Simulation summary

Ce4IrSeS2 (P2/m, no. 10) | DFT-PBEsol | mean distance between the cerium site and the 6 closest atoms 2.851 Å
potassium cerium copper sulfide (K2CeCu2S4) (C2/m, no. 12) | DFT-HSE06 | mean distance between the cerium site and the 6 closest atoms 2.722 Å